Calculations on a (1 3 1) slab of monoclinic GaY6Te5 (space group No. 12) (outermost layer Y, subsurface Y4GaTe5) with r2SCAN+rVV10 yield an E_surf of 0.7 J/m².
With r2SCAN+rVV10, we obtain for a (2 0 -1) slab of monoclinic GeP (outermost layer P, subsurface 2 P) an E_surf of 0.2 J/m².
Calculations on a (0 0 1) slab of triclinic AgBSe2 (space group No. 2) (outermost layer Se, subsurface Se and B) with r2SCAN+rVV10 yield an E_surf of 0.1 J/m².
With r2SCAN, we obtain for a (0 1 0) slab of orthorhombic ZrHfO4 (space group No. 65) (outermost layer O, subsurface HfZrO2) an E_surf of 1.2 J/m².
With r2SCAN, we obtain for a (10-10) slab of hexagonal Hf5Ge3 (space group No. 193) (outermost layer Ge, subsurface Hf) an E_surf of 1.9 J/m².
With r2SCAN, we obtain for the (110) surface of thortveitite-type Ca2As2O7 (space group C2/m) (ending in 2 O over Ca) an E_surf of 0.6 J/m².
Calculations on a (0 0 1) slab of triclinic V6Fe4Ca3O24 (space group No. 2) (outermost layer FeO2, subsurface V) with r2SCAN+U yield an E_surf of 0.5 J/m².
Calculations on the (001) surface of Sr2IrO5 (space group Pnma) (ending in SrO over 2 O) with r2SCAN yield an E_surf of 0.7 J/m².
Calculations on the (10-11) surface of Hf8C4N (space group R-3m) (ending in half a plane of C over 4 Hf) with r2SCAN yield an E_surf of 3.0 J/m².
With r2SCAN, we obtain for the (001) surface of SrSn4 (space group Cmcm) (ending in half a plane of Sn over Sn and SrSn) an E_surf of 0.5 J/m².
Calculations on the (210) surface of BiIrS (space group P213) (ending in Ir over Bi2S2) with r2SCAN yield an E_surf of 1.0 J/m².
Calculations on the (110) surface of MnTe2 (space group Pnnm) (ending in Te over Te and 2 Mn) with r2SCAN yield an E_surf of 0.5 J/m².
With r2SCAN+rVV10, we obtain for a (0121) slab of orthorhombic Zn3SrBa (space group No. 63) (outermost layer Ba, subsurface 2 Zn (out of Sr2Zn6), Ba, half a layer of Sr2Zn6, Ba, Sr2Zn4 (out of Sr2Zn6) and Ba) an E_surf of 0.7 J/m².
With r2SCAN, we obtain for a (11-21) slab of hexagonal TlZnSm (space group No. 194) (outermost layer half a layer of Sm, subsurface ZnTl) an E_surf of 1.2 J/m².
With r2SCAN, we obtain for a (1 1 0) slab of orthorhombic AuNaO2 (space group No. 63) (outermost layer Na, subsurface 2 O) an E_surf of 0.2 J/m².
With r2SCAN+U, we obtain for a (0 0 1) slab of orthorhombic Mn3Sr4O10 (space group No. 64) (outermost layer half a layer of O, subsurface SrMnO2) an E_surf of 1.0 J/m².
Calculations on a (4 0 -1) slab of monoclinic V2NiS4 (space group No. 12) (outermost layer half a layer of NiS2, subsurface V) with r2SCAN yield an E_surf of 0.7 J/m².
Calculations on a (1 1 0) slab of cubic PtFe4W (space group No. 216) (outermost layer half a layer of Fe, subsurface WFe2Pt) with r2SCAN yield an E_surf of 2.5 J/m².
Calculations on a (1 1 0) slab of fcc Al (outermost layer half a layer of Al, subsurface Al) with r2SCAN yield an E_surf of 1.1 J/m². In the lab, Al (Fm-3m) shows a mean surface energy of 0.98 J/m² (solid-vapor surface).
With r2SCAN, we obtain for a (0 1 0) slab of thortveitite-type Sc2Ge2O7 (space group No. 12) (outermost layer Sc, subsurface 2 O) an E_surf of 1.4 J/m².
With r2SCAN, we obtain for the (001) surface of Ba2Ga2SiO7 (space group P21) (ending in BaO over GaO) an E_surf of 1.2 J/m².
With r2SCAN, we obtain for a (1 0 0) slab of orthorhombic ReHo2B6 (space group No. 55) (outermost layer B, subsurface half a layer of B and Ho) an E_surf of 2.8 J/m².
With r2SCAN, we obtain for a (1 0 1) slab of tetragonal PbYb (space group No. 123) (outermost layer PbYb, subsurface PbYb) an E_surf of 0.6 J/m².
Calculations on a (1 1 1) slab of CsCl-type BePd (outermost layer half a layer of Pd, subsurface Be) with r2SCAN yield an E_surf of 2.1 J/m².
With r2SCAN, we obtain for the (100) surface of CoNi3Si8 (space group Pm-3m) (ending in half a plane of Ni over 4 Si) an E_surf of 1.9 J/m².
Calculations on a (0 0 1) slab of orthorhombic Au2Sr (space group No. 74) (outermost layer Sr, subsurface 2 Au) with r2SCAN yield an E_surf of 0.9 J/m².
With r2SCAN, we obtain for a (0 1 1) slab of orthorhombic AgPSe (space group No. 62) (outermost layer AgP, subsurface Se) an E_surf of 0.3 J/m².
With r2SCAN, we obtain for a (1 0 1) slab of tetragonal Pd2CaGe2 (space group No. 139) (outermost layer half a layer of Ca, subsurface Pd) an E_surf of 1.1 J/m².
Calculations on a (0 1 0) slab of betaII-MnLi2SiO4 (outermost layer Li2O2, subsurface MnSiO) with r2SCAN+U yield an E_surf of 0.6 J/m².
With r2SCAN+U, we obtain for a (1 0 0) slab of monoclinic BaCaVO9P2 (space group No. 14) (outermost layer half a layer of O, subsurface half a layer of O and O) an E_surf of 0.9 J/m².
Calculations on a (1 1 0) slab of tetragonal BiInPd2Hf2 (space group No. 122) (outermost layer BiInPd2Hf2, subsurface BiInPd2Hf2) with r2SCAN yield an E_surf of 1.6 J/m².
Calculations on the (10-1) surface of NiPt3Si4 (space group P21/m) (ending in PtSi over Pt) with r2SCAN yield an E_surf of 1.7 J/m².